First-principles data

Calculations on Mg2PCl in P-6m2 with r2SCAN yield a formation energy per atom of -1.1 eV per atom.